First-principles data

Crystal, Symmetry, System, Functional, Remark, Result
reaction Al(C2H5)3* → Al(C2H5)2* + C2H5* on Al-terminated RuAl(100) precovered with 1.9 PF3 per nm², -, slab cell with a surface area of 1.07 nm², harmonic transition-state theory on r²SCAN+rVV10//rev-vdW-DF2, "the same calculation in rev-vdW-DF2 missed its lab check on clean surfaces' barriers; no saddle, and the path may rise further; may be too fast, as any rise to the separated fragments isn't counted", "log10 of the reactive sticking coefficient at 300 °C, neglecting site blocking by the layer 0.0"
gas-phase reaction CH2CCHCHCHCCH → CHCCHCCHCCH + H2, -, -, transition-state theory on ωB97M-V//PBE0-D3(BJ) with Lindemann falloff, this method missed its lab check on main-group rates, base-10 logarithm of the reaction rate constant in s⁻¹ at 300 °C in N2 at 100 Pa -20.3
P63mc AlN containing 1.3×10²¹ cm⁻³ of Pb_Al substitutional defects (2.78% of Al sites), -, "periodic dopants in charge state q = 0, undoped lattice parameters from r2SCAN, w/o SOC", HSE06 on r²SCAN geometries, not checked against measurements, supercell magnetic moment per dopant atom 1 Bohr magnetons; magnetic moment of the lead atom 0.24 Bohr magnetons; spin moment on the atoms adjacent to Pb 0.57 Bohr magnetons
non-crystalline In-Zn oxide of metal composition In:Zn = 5:1, -, "O atom (bonded to 3 In and 1 Zn; 3.25 Å from the defect) at interstitial H (charge -1; as H on metal; nearest metals Zn at 1.7 Å, In at 2.2 Å, In at 2.4 Å, Zn at 3.1 Å and In at 3.1 Å)", DFT-r2SCAN, such values missed their lab check; a learned potential made the glass; usually not the lowest form at this charge; includes a lasting rearrangement of the glass, ¹⁷O NMR quadrupolar coupling parameter C_Q -1.12 MHz; EFG asymmetry parameter η 0.85
α-aluminum oxide, -, "defect pair of a Zn atom occupying an Al lattice site and a C atom occupying an Al lattice site, charge +1, spin 1/2, about C1 symmetry, nucleus: O with 2 Al at 1.83 to 1.91 Å and 1 Zn at 1.94 Å, with the most spin", DFT-HSE06, -, ¹⁷O principal hyperfine coupling constant (smallest in magnitude) 71.0 MHz; ¹⁷O HFC principal value A_ii (second largest in magnitude) 71.9 MHz; largest-magnitude principal value of the ¹⁷O hyperfine tensor -297 MHz; core-polarization contribution to the ¹⁷O isotropic hyperfine coupling constant 103 MHz
bare W(110), -, "band of the bend of CH bonded to two C and three W (mixed with the C-C stretch of CH bonded to two C and two W; bend of CH bonded to two C and W; the 2nd highest in wavenumber of 3 such; one mode per cell) at the reacting site after the step RuCp2 → Ru(C5H5)* + C5H5*, 1.1 nm² cell", DFT-PBEsol, such values missed their lab check in r2SCAN+rVV10; the product may have lower forms, vibrational frequency in the harmonic approximation 913 cm^-1
the reaction Si3H8* → SiH3SiHSiH3* + H* on Si-terminated TaSi2(10-12) precovered with 7.9 CH3O per nm², -, 1.53 nm² cell, RPBE//rev-vdW-DF2, "the surface itself rearranges; the layer rearranges into a lower form than its reference; an adsorbed state may be short-lived; it may split as it lands; the layer has a lower arrangement that the search missed; counts from the reactant's rearranged layer; the top may be too high, as its layer is in a higher form than the reactant's; the search may have missed a lower arrangement of the layer; may include a further rebuilding of the surface; getting through the layer probably has a higher barrier; only an estimate, as no saddle converged; further bonds break past the saddle; the reactant is unbound in this method, so this means little", transition-state energy relative to the adsorbed reactant 2.66 eV
bare h-La2O3(0001), -, "band of the symmetric C-H stretch of CH3 bonded to Si (3 modes per cell) at the reacting site after the step SiMe3(NMe2) → SiMe3* + NMe2*, 1.2 nm² per periodic cell", r²SCAN+rVV10, not checked against measurements; the product may have lower forms, IR intensity per cell from the dynamic dipole normal to the surface 3.2 km/mol
"SiO2(101)-supported Al_3 (α-cristobalite phase, 2.4 –OSiMe3 and 2.4 –OH per nm² of surface)", -, "lowest-energy isomer identified, without surface reaction", r²SCAN+rVV10, this method missed its lab check; may include a change of the surface itself; an atom lies within the surface; includes the cost of raising sunken adatoms to the surface; rests on an intact structure that is metastable against reacting with the surface, energy gain per atom on clustering of isolated adatoms (positive if clustering is favourable) 0.80 eV; dissociation energy for loss of one atom as an isolated adatom 1.75 eV
bilayer of H-MoSTe (Te-Mo-S from the bottom) on MoSe2 midway between AbA BcB and AbA CaC stacking, -, "site order bottom to top, uppercase = anion, coherently strained layers", DFT (LDA), not checked against measurements, total energy referenced to the AbA BcB-stacked structure 13.43 meV per unit cell; interlayer spacing d (between the facing atomic planes) 3.406 Å; potential step (top vacuum minus bottom vacuum) -1267.4 mV
the reaction Hf(CH3O)(MeCp)2(CH3)* + H* → Hf(CH3O)(MeCp)(CH3)* + MeCpH* on Hf/N-terminated HfN(100), -, MeCpH: 1-methylcyclopentadiene, rev-vdW-DF2, this method puts whole depositions too far uphill, reaction energy with each species adsorbed separately -0.26 eV
"loss of CH3 from surface-bound AlMe2Cp, with both fragments left adsorbed, on Al/Rh-terminated RhAl(110)", -, -, rev-vdW-DF2, "this method missed its lab check; an adsorbate's ring lies on the surface, and has nearly left its metal", transition-state energy relative to the adsorbed reactant 0.15 eV
zinc(II) oxide, -, "defect pair of a Cu atom occupying a Zn lattice site and an Al atom occupying a Zn lattice site, charge +1, Cs symmetry, local vibrational mode: the 3rd highest of 7, mainly a stretch of O-Al", DFT-r2SCAN, "its lab check passed, but had no case like this", ¹⁶O → ¹⁸O isotope shift of the harmonic frequency for an O atom 1.80 Å from the defect Al atom -8.4 cm^-1
additional H adatom on Co/Si-terminated CoSi(100) already covered with 15.4 H per nm², -, slab cell with a surface area of 1.17 nm², rev-vdW-DF2, this method missed its lab check on clean surfaces, "reaction energy of formation from gaseous H2 0.03 eV; E_ads − E_ads(clean surface), positive if weaker 0.25 eV"
the transition state of the gas-phase ligand exchange Ru(C2H5)Cp(CO)2 + SiH2I2 → RuCpI(CO)2 + SiH2ICH2CH3, -, singlet path, ωB97X-D3(BJ), -, r_Si–C (forming bond) 2.00 Å; MBO(Si···C) for the bond being formed 0.83
"bare WC(0001), ending in W", -, "ordered monolayer of the phosphonic acid C10H6F17O3P (R-PO(OH)2 → RPO3H* + ½ H2, R = 1H,1H,2H,2H-perfluorodecyl), 3.42 molecules per square nanometre, with 1 in the computational cell", rev-vdW-DF2, this kind of calculation missed its lab check, "d_SAM (top uncoated-surface atom to top adsorbate atom, excl. H) 15.0 Å"
monoclinic IGZO, P2/m, "defect pair of a N atom occupying an O lattice site and a N atom occupying an O lattice site, Ga and Zn ordered in rows, charge +2, spin 1, on the O site with 2 Ga and 2 Zn at a mean 1.99 Å and the O site with 3 In and 1 Zn at a mean 2.12 Å, about C1 symmetry, nucleus: O with 2 Ga at 1.90 to 1.96 Å and 2 Zn at 2.02 to 2.10 Å, 3.64 Å from the atom with the most spin", DFT-HSE06, the ground state is unsure, ¹⁷O isotropic hyperfine coupling constant -6.35 MHz; electron–nuclear dipolar coupling constant T for ¹⁷O (A∥ = A_iso + 2T) -1.42 MHz; ¹⁷O nuclear quadrupole coupling e²Qq/h 3.52 MHz; EFG asymmetry parameter η 0.83; Voronoi spin population of the atom 0.015 electrons; atomic s spin population ρ_s (PAW sphere) 0.001 electrons
the gas-phase abstraction Ga(CH3)3 + Br → Ga(CH2)(CH3)2 + HBr, -, -, CCSD(T)//ωB97X-D3(BJ), -, 298 K reaction enthalpy 48.2 kJ mol⁻¹
the reaction Si3H8* + Br* → SiH3SiH2SiH2* + HBr* on Si-terminated NbSi2(10-12) precovered with 6.5 Br per nm², -, 1.53 nm² cell, RPBE//rev-vdW-DF2, not checked against measurements; the surface itself rearranges; an adsorbed state may be short-lived, reaction energy with each species adsorbed separately 0.72 eV
wurtzite GaN, P63mc, "Be on Ga's site next to Ca on Ga's site, charge -1, spin 1/2, about C1 symmetry, nucleus: N with 1 Be at 1.79 Å and 3 Ga at 1.94 to 1.95 Å, 2.65 Å from the atom with the most spin", PBEsol on HSE06 geometries, -, ¹⁴N Fermi contact hyperfine constant 13.6 MHz; ¹⁴N anisotropic hyperfine constant b (A∥ = a + 2b) 6.25 MHz; ¹⁴N nuclear quadrupole coupling constant -0.71 MHz; Voronoi spin population of the atom 0.124 electrons
"GaAs (111)A (clean, 2x2 reconstruction)", -, "reaction AsH3(g) → AsH2* + H* (dissociative adsorption; AsH2 goes to the Ga atom and H to the As atom) at two bonded surface atoms (bare Ga and bare As), in-plane supercell area 1.66 nm²", transition-state theory on r²SCAN+rVV10, this method missed its lab check on barriers, "base-10 logarithm of the per-site rate (s⁻¹, per free site) of barrier crossing from the gas at 1 Torr and 400 °C -2.3; base-10 logarithm of the per-site rate (s⁻¹, per free site) of barrier crossing from the gas at 1 Torr and 550 °C -1.4; base-10 logarithm of the per-site rate (s⁻¹, per free site) of barrier crossing from the gas at 1 Torr and 700 °C -0.7; lg(k/s⁻¹), adsorbed state → TS, at 400 °C 4.8; lg(k/s⁻¹), adsorbed state → TS, at 550 °C 6.1; lg(k/s⁻¹), adsorbed state → TS, at 700 °C 7.1"
β-gallium(III) oxide, -, "defect pair of a Ga vacancy defect and a Zr atom occupying a Ga lattice site, 4-fold O-coordinated Ga site (mean distance 1.84 Å) and 4-fold O-coordinated Ga site (mean distance 1.84 Å), total magnetic moment 1 μB for q = -1 and 0 μB for q = -2, metastable configuration for q = -1", DFT-HSE06, it has rearranged away from the named sites; one charge is never the lowest (negative U), (−1/−2) charge transition level above the VBM 1.48 eV; (−1/−2) charge transition level below the CBM 2.72 eV
orthorhombic dimolybdenum carbide, Pbcn, "Cd diffusion by exchange with a vacancy, replacing molybdenum, paired with a molybdenum vacancy, axes a < c < b, rich limits from the pure elements or spontaneous vacancy formation, competing compounds not considered", DFT-r2SCAN, this method missed its lab check; diffusion in real samples may be far faster, "E_a for diffusion, equilibrium c_v, Mo-rich 5.05 eV; E_a for diffusion, equilibrium c_v, C-rich 4.79 eV"
gaseous Rh(acac)2, -, name: bis(acetylacetonato)rhodium, binary-encounter-Bethe (BEB) theory on G0W0 levels//ωB97X-D3(BJ), not checked against measurements, electron-impact TICS at 50 eV 36.6 Å²; electron-impact TICS at 70 eV 39.2 Å²; electron-impact TICS at 100 eV 38.7 Å²; electron-impact TICS at 200 eV 31.5 Å²; electron-impact TICS at 500 eV 18.9 Å²; electron-impact TICS at 1000 eV 11.5 Å²